bilayer HgPSe3 was studied in r2SCAN+rVV10 (remark: this method failed a lab check: work of separation), where its work of separation equals 0.277 J/m².

Within r2SCAN+rVV10, LaGaO$_3$(100) [Pnma] deposited on BP(110) [F$\bar{4}$3m] is found to have a work of separation of 2.11 J/m², a shortest distance across of 1.46 Å and an interface dipole of -1.58 eV.